Computed values

CaMn<sub>3</sub>Ge<sub>2</sub> (No. 194) by r2SCAN meta-GGA => V/N 18.6 Å³/atom
KGe<sub>2</sub>N<sub>3</sub> (No. 36) by r2SCAN meta-GGA => m<sub>e</sub>*[001] 0.24 m_e, electron effective mass along [010] 0.26 m_e, electron effective mass along a 0.29 m_e
LaAg<sub>2</sub>CuF<sub>8</sub> (No. 2) by r2SCAN+U => Ag 4d projected DOS at the Fermi level (states/eV per Ag atom) 1.63, La 5d projected DOS at the Fermi level (states/eV per La atom) 0.027, La 4f projected DOS at the Fermi level (states/eV per La atom) 0.012, Cu 3d projected DOS at the Fermi level (states/eV per Cu atom) 0.029, F 2p projected DOS at the Fermi level (states/eV per F atom) 0.17
sodium dizirconium tris(phosphate) (No. 167) by HSE06 hybrid DFT => theoretical band gap E<sub>g</sub> 6.20 eV
YRhIn<sub>5</sub> (No. 123) by r2SCAN meta-GGA => indium 5p occupation number per atom 2.0, indium 5p band centre (filled states only, Fermi level at zero) -3.39 eV
VIrPtZn (No. 99) by r2SCAN meta-GGA => zinc 3d occupation number per atom 10, zinc 3d band centre (filled states only, Fermi level at zero) -7.45 eV
TaWMo<sub>2</sub> (No. 123) by r2SCAN meta-GGA (remark: metallic, and in good metals electrons carry most of the heat) => B/G ratio 2.21, longitudinal wave velocity 5.50 km s⁻¹, sound velocity v<sub>T</sub> (shear mode) 2.92 km s⁻¹, mean acoustic wave velocity 3.26 km s⁻¹, T<sub>Debye</sub> 384 K, minimum lattice thermal conductivity κ<sub>min</sub> 0.99 W m-1 K-1
Ni2Pd (Immm) by r2SCAN meta-GGA => μ_0M_s 0.62 T, degree of spin polarisation at the Fermi energy -80 %